formula, space group, system, functional, ionisation energy [eV]
GeSi₂N₄(010) slab, P2₁/m, 5.9 Å thick layer, DFT (PBEsol), 6.23